Simulation summary

| compound | system | functional | maximum spin magnetic moment on a single atom [μ_B] |
|---|---|---|---|
| GeCr2SiSe6 | freestanding sheet | PBE | 2.859 |